Computed values

Measurements on ZnO (wurtzite, P63mc) find a zone-centre LO phonon of 72 meV. Calculations on ZnO (P3m1) with DFT (r2SCAN) yield a strongest infrared line of 393 cm-1, a strongest infrared line's intensity of 663 km/mol, a total infrared intensity of 1013 km/mol and a highest polar longitudinal frequency of 562 cm-1.
Calculations on Mn3Nb6O11 (P-3m1) with r2SCAN+U and HSE06 yield a strongest infrared line of 577 cm-1, a strongest infrared line's intensity of 6478 km/mol, a total infrared intensity of 18483 km/mol and a highest polar longitudinal frequency of 689 cm-1.
With DFT (r2SCAN), we obtain for sodium pentafluorotellurate(IV) (NaTeF5) (Pnma) a strongest infrared line of 470 cm-1, a strongest infrared line's intensity of 288 km/mol, a total infrared intensity of 1565 km/mol and a highest polar longitudinal frequency of 627 cm-1.
Calculations on CuFe2InSe4 (I-42m) with r2SCAN+U and PBEsol+U yield a strongest infrared line of 203 cm-1, a strongest infrared line's intensity of 391 km/mol, a total infrared intensity of 1211 km/mol and a highest polar longitudinal frequency of 241 cm-1.
Calculations on matlockite-type BaIF (P4/nmm) with r2SCAN+rVV10 and r2SCAN yield a strongest infrared line of 195 cm-1, a strongest infrared line's intensity of 311 km/mol, a total infrared intensity of 581 km/mol and a highest polar longitudinal frequency of 309 cm-1.
Calculations on Se2O2F2 (C2) with r2SCAN+rVV10 and r2SCAN yield a strongest infrared line of 815 cm-1, a strongest infrared line's intensity of 888 km/mol, a total infrared intensity of 3494 km/mol and a highest polar longitudinal frequency of 883 cm-1.
With r2SCAN+U and HSE06, we obtain for CaMn(CO3)2 (R-3) a strongest infrared line of 1409 cm-1, a strongest infrared line's intensity of 6085 km/mol, a total infrared intensity of 7849 km/mol and a highest polar longitudinal frequency of 1568 cm-1.
With DFT (r2SCAN), we obtain for rubidium hydroxide (RbOH) (Cmc21) a strongest infrared line of 3561 cm-1, a strongest infrared line's intensity of 227 km/mol, a total infrared intensity of 920 km/mol and a highest polar longitudinal frequency of 3612 cm-1.
With DFT (r2SCAN), we obtain for HoAgSe2 (I41md) a strongest infrared line of 172 cm-1, a strongest infrared line's intensity of 352 km/mol, a total infrared intensity of 1027 km/mol and a highest polar longitudinal frequency of 216 cm-1.
With r2SCAN+U+rVV10 and HSE06, we obtain for cesium tetrachloroferrate(III) (CsFeCl4) (Pnma) a strongest infrared line of 372 cm-1, a strongest infrared line's intensity of 198 km/mol, a total infrared intensity of 696 km/mol and a highest polar longitudinal frequency of 415 cm-1.
Calculations on K3Sc(PO4)2 (P-3) with DFT (r2SCAN) yield a strongest infrared line of 955 cm-1, a strongest infrared line's intensity of 2812 km/mol, a total infrared intensity of 10633 km/mol and a highest polar longitudinal frequency of 1182 cm-1.
With r2SCAN+rVV10 and HSE06, we obtain for CsAgNpS3 (Cmcm) a strongest infrared line of 192 cm-1, a strongest infrared line's intensity of 784 km/mol, a total infrared intensity of 1734 km/mol and a highest polar longitudinal frequency of 298 cm-1.
With r2SCAN+rVV10 and r2SCAN, we obtain for YInSe2 (R-3m) a strongest infrared line of 150 cm-1, a strongest infrared line's intensity of 785 km/mol, a total infrared intensity of 1333 km/mol and a highest polar longitudinal frequency of 230 cm-1.
With DFT (r2SCAN), we obtain for YAlCO (P63mc) a strongest infrared line of 520 cm-1, a strongest infrared line's intensity of 2221 km/mol, a total infrared intensity of 5544 km/mol and a highest polar longitudinal frequency of 796 cm-1.
Calculations on Dy(SeO3)Cl (Pnma) with DFT (r2SCAN) yield a strongest infrared line of 653 cm-1, a strongest infrared line's intensity of 1018 km/mol, a total infrared intensity of 3527 km/mol and a highest polar longitudinal frequency of 909 cm-1.
With r2SCAN+rVV10 and r2SCAN, we obtain for W3MoTe2Se6 (P-6m2) a strongest infrared line of 242 cm-1, a strongest infrared line's intensity of 280 km/mol, a total infrared intensity of 393 km/mol and a highest polar longitudinal frequency of 305 cm-1.
Calculations on RbTbS2 (R-3m) with r2SCAN+rVV10 and r2SCAN yield a strongest infrared line of 177 cm-1, a strongest infrared line's intensity of 1117 km/mol, a total infrared intensity of 1394 km/mol and a highest polar longitudinal frequency of 295 cm-1.
With DFT (r2SCAN), we obtain for Y2CF2 (P-3m1) a strongest infrared line of 361 cm-1, a strongest infrared line's intensity of 2502 km/mol, a total infrared intensity of 5647 km/mol and a highest polar longitudinal frequency of 589 cm-1.
With r2SCAN+rVV10 and r2SCAN, we obtain for CaMgTe2 (R-3m) a strongest infrared line of 162 cm-1, a strongest infrared line's intensity of 998 km/mol, a total infrared intensity of 1497 km/mol and a highest polar longitudinal frequency of 258 cm-1.
Calculations on CuCr4VSe8 (F-43m) with r2SCAN and HSE06 yield a strongest infrared line of 251 cm-1, a strongest infrared line's intensity of 1636 km/mol, a total infrared intensity of 3741 km/mol and a highest polar longitudinal frequency of 301 cm-1.
With DFT (r2SCAN), we obtain for Sr2MgHfS5 (Cmc21) a strongest infrared line of 212 cm-1, a strongest infrared line's intensity of 1260 km/mol, a total infrared intensity of 4281 km/mol and a highest polar longitudinal frequency of 436 cm-1.
With r2SCAN+rVV10 and r2SCAN, we obtain for AuInSnSe3 (Cmcm) a strongest infrared line of 161 cm-1, a strongest infrared line's intensity of 390 km/mol, a total infrared intensity of 1762 km/mol and a highest polar longitudinal frequency of 231 cm-1.
Calculations on Ag2InAsS4 (P1) with DFT (r2SCAN) yield a strongest infrared line of 289 cm-1, a strongest infrared line's intensity of 430 km/mol, a total infrared intensity of 2654 km/mol and a highest polar longitudinal frequency of 346 cm-1.
With r2SCAN+U and PBEsol+U, we obtain for BaNi3FeO8 (C2/m) a strongest infrared line of 543 cm-1, a strongest infrared line's intensity of 1994 km/mol, a total infrared intensity of 7132 km/mol and a highest polar longitudinal frequency of 654 cm-1.